{"formula": "La3Y3MgIn2Al3", "sg": "Imm2", "xc": "PET-OMat-S (machine-learned potential)", "formation energy from the elements [eV per atom]": -0.39}
{"formula": "tetragonal I3Li7O2", "sg": "I4/mmm", "xc": "MACE-MPA-0 (machine-learned potential)", "atomic volume [Å³/atom]": 18.9}